{"formula": "Ir(Me-amd)(CO) adsorbed on Ir(111)", "case": "Me-amd: N,N'-dimethylacetamidinate", "xc": "rev-vdW-DF2", "intra-adsorbate Ir–C bond length [Å]": 2.00, "intra-adsorbate C–O bond length [Å]": 1.19}